OH-terminated α-cristobalite SiO$_{2}$(101) with 4.9 single Si-OH groups per nm², band of the Si-O stretch of OH bonded to Si (mixed with the motion of the slab's own bonds; bend of OH bonded to Si; the higher in wavenumber of 2 such; 7 modes per cell) at the reacting site before the step Zr-O-H* + HfCl4 → Zr-O-HfCl3* + HCl (earlier: ZrCl4 binds at O-H and loses Cl as HCl, then H2O replaces the grafted group's Cl with OH, releasing HCl (three times)), 1.6 nm² cell
functional: DFT-PBEsol
remark: not checked against measurements
IR intensity per cell with the field normal to the surface: 480 km/mol